Simulation summary

[DFT-r2SCAN] Ti3WNi2 intermetallic [No. 123]: titanium 3d density of states at the Fermi energy per eV per titanium atom = 1.14, tungsten 5d density of states at the Fermi energy per eV per tungsten atom = 0.65, nickel 3d density of states at the Fermi energy per eV per nickel atom = 0.71
[DFT-r2SCAN] hafnium tantalum antimonide (Hf3TaSb) [No. 12]: hafnium 5d density of states at the Fermi energy per eV per hafnium atom = 0.86, tantalum 5d density of states at the Fermi energy per eV per tantalum atom = 0.77, antimony 5s density of states at the Fermi energy per eV per antimony atom = 0.028, antimony 5p density of states at the Fermi energy per eV per antimony atom = 0.11
[DFT-r2SCAN] Sc2Ir2Zn [Immm]: scandium 3d density of states at the Fermi energy per eV per scandium atom = 0.54, iridium 5d density of states at the Fermi energy per eV per iridium atom = 0.34, zinc 3d density of states at the Fermi energy per eV per zinc atom = 0.016
[r2SCAN+rVV10] Ba6Sn2NF [Fm-3m]: barium 5d density of states at the Fermi energy per eV per barium atom = 0.028, tin 5s density of states at the Fermi energy per eV per tin atom = 0.00, tin 5p density of states at the Fermi energy per eV per tin atom = 0.009, nitrogen 2p density of states at the Fermi energy per eV per nitrogen atom = 0.00, fluorine 2p density of states at the Fermi energy per eV per fluorine atom = 0.00
[DFT-r2SCAN] palladium platinum boride (Pd4Pt2B) [No. 70]: palladium 4d density of states at the Fermi energy per eV per palladium atom = 0.73, platinum 5d density of states at the Fermi energy per eV per platinum atom = 0.94, boron 2p density of states at the Fermi energy per eV per boron atom = 0.070
[DFT-r2SCAN] AmNaBO3 [No. 12]: americium 6d density of states at the Fermi energy per eV per americium atom = 0.009, americium 5f density of states at the Fermi energy per eV per americium atom = 0.34, boron 2p density of states at the Fermi energy per eV per boron atom = 0.001, oxygen 2p density of states at the Fermi energy per eV per oxygen atom = 0.008
[DFT-r2SCAN] V2Mo2Al intermetallic [No. 12]: vanadium 3d density of states at the Fermi energy per eV per vanadium atom = 0.81, molybdenum 4d density of states at the Fermi energy per eV per molybdenum atom = 0.36, aluminum 3p density of states at the Fermi energy per eV per aluminum atom = 0.19
[DFT-r2SCAN] Y6MgIn5 [Cmmm]: yttrium 4d density of states at the Fermi energy per eV per yttrium atom = 0.73, indium 5s density of states at the Fermi energy per eV per indium atom = 0.027, indium 5p density of states at the Fermi energy per eV per indium atom = 0.15
[DFT-r2SCAN] lanthanum sulfide (La4S7) [No. 121]: lanthanum 5d density of states at the Fermi energy per eV per lanthanum atom = 0.017, lanthanum 4f density of states at the Fermi energy per eV per lanthanum atom = 0.013, sulfur 3p density of states at the Fermi energy per eV per sulfur atom = 0.12
[DFT-r2SCAN] yttrium zirconium gallium carbide (Y2Zr4Ga3C3) [No. 15]: yttrium 4d density of states at the Fermi energy per eV per yttrium atom = 0.44, zirconium 4d density of states at the Fermi energy per eV per zirconium atom = 0.48, gallium 4s density of states at the Fermi energy per eV per gallium atom = 0.016, gallium 4p density of states at the Fermi energy per eV per gallium atom = 0.20, carbon 2p density of states at the Fermi energy per eV per carbon atom = 0.085
[DFT-r2SCAN] Y2NiCu3Ga4 intermetallic [No. 115]: yttrium 4d density of states at the Fermi energy per eV per yttrium atom = 0.81, nickel 3d density of states at the Fermi energy per eV per nickel atom = 0.74, copper 3d density of states at the Fermi energy per eV per copper atom = 0.12, gallium 4s density of states at the Fermi energy per eV per gallium atom = 0.035, gallium 4p density of states at the Fermi energy per eV per gallium atom = 0.42
[DFT-r2SCAN] DyNiAl4 intermetallic [No. 63]: dysprosium 5d density of states at the Fermi energy per eV per dysprosium atom = 0.52, nickel 3d density of states at the Fermi energy per eV per nickel atom = 0.27, aluminum 3p density of states at the Fermi energy per eV per aluminum atom = 0.22
[DFT-r2SCAN] titanium aluminum antimonide (Ti10AlSb5) [No. 97]: titanium 3d density of states at the Fermi energy per eV per titanium atom = 1.29, aluminum 3p density of states at the Fermi energy per eV per aluminum atom = 0.12, antimony 5s density of states at the Fermi energy per eV per antimony atom = 0.008, antimony 5p density of states at the Fermi energy per eV per antimony atom = 0.068
[DFT-r2SCAN] Zr2In9 intermetallic [No. 164]: zirconium 4d density of states at the Fermi energy per eV per zirconium atom = 0.84, indium 5s density of states at the Fermi energy per eV per indium atom = 0.13, indium 5p density of states at the Fermi energy per eV per indium atom = 0.25
[DFT-r2SCAN] Sc8Ni2Ru intermetallic [No. 12]: scandium 3d density of states at the Fermi energy per eV per scandium atom = 1.05, nickel 3d density of states at the Fermi energy per eV per nickel atom = 0.44, ruthenium 4d density of states at the Fermi energy per eV per ruthenium atom = 0.16
[r2SCAN+U] cobalt manganese ruthenium oxide (CoMnRuO6) [No. 102]: cobalt 3d density of states at the Fermi energy per eV per cobalt atom = 0.079, manganese 3d density of states at the Fermi energy per eV per manganese atom = 0.055, ruthenium 4d density of states at the Fermi energy per eV per ruthenium atom = 0.48, oxygen 2p density of states at the Fermi energy per eV per oxygen atom = 0.089